Calculated properties

| Compound | Symmetry | Case | Theory | Remark | γ_surf [J/m2] | measured |
|---|---|---|---|---|---|---|
| trirutile-type Al₂O₆Te(201) surface | - | - | r2SCAN meta-GGA | - | 1.69 | - |
| A15 GeTa₃(210) surface | - | - | r2SCAN meta-GGA | - | 2.30 | - |
| C₃TiV₂(10-1) surface | C2/m, monoclinic | - | r2SCAN meta-GGA | - | 1.48 | - |
| As₂NiO₄(110) surface | P4₂/mbc, tetragonal | - | r²SCAN+U | - | 0.36 | - |
| Ba₄Ga₂H₂Li₂P₄S₂Sr(101) surface | Pc, monoclinic | - | r2SCAN meta-GGA | - | 0.45 | - |
| AlGa₂LaN₄(10-10) surface | P3₁21, trigonal | - | r2SCAN meta-GGA | - | 1.80 | - |
| wurtzite FLi(10-10) surface | - | - | r2SCAN meta-GGA | - | 0.57 | FLi (Fm-3m): surface energy 0.34 J/m² (experimental) |
| BCoW(001) surface | Pnma, orthorhombic | no spin | r2SCAN meta-GGA | - | 3.81 | - |
| Mo₂ReW(110) surface | Fm-3m, cubic | - | r2SCAN meta-GGA | - | 3.11 | - |
| BiGaIn₂O₅(10-11) surface | P-6m2, hexagonal | - | r2SCAN meta-GGA | - | 1.00 | - |
| CaS₃Y₂(131) surface | C2/m, monoclinic | - | r2SCAN meta-GGA | - | 0.66 | - |
| La₃Li₄Pt₄(015) surface | Immm, orthorhombic | - | r2SCAN meta-GGA | - | 0.87 | - |
| C49 Si₂Zr(151) surface | - | - | r2SCAN meta-GGA | - | 1.65 | - |
| O₃SrTi(01-12) surface | R3c, rhombohedral | - | r2SCAN meta-GGA | may be polar | 1.27 | - |
| Tl2SnCl6 | Fm-3m | (110) surface | r2SCAN meta-GGA | - | 0.10 | - |
| perovskite NaO₃Sb(001) surface | Pnma, orthorhombic | - | r2SCAN meta-GGA | - | 1.39 | - |
| hexachlorobenzene (C₆Cl₆) | - | (10-1) facet | r²SCAN+rVV10 | - | 0.12 | - |
| Ba2Ge | P-62m | (10-11) surface | r2SCAN meta-GGA | - | 0.52 | - |
| ordered SiTe₀.₅S₁.₅(110) surface | P222₁, orthorhombic | - | r²SCAN+rVV10 | - | 0.66 | - |
| BaBiK(211) surface | F-43m, cubic | - | r2SCAN meta-GGA | - | 0.44 | - |
| F₃InZn(21-30) surface | P6₃/mmc, hexagonal | - | r2SCAN meta-GGA | - | 0.33 | - |
| AcGaO₃(10-14) surface | R-3c, rhombohedral | - | r2SCAN meta-GGA | - | 1.27 | - |
| PdSe₃Si(001) surface | C2/m, monoclinic | - | r²SCAN+rVV10 | - | 0.16 | - |
| MnRhSn(10-12) surface | P6₃/mmc, hexagonal | - | r2SCAN meta-GGA | - | 1.16 | - |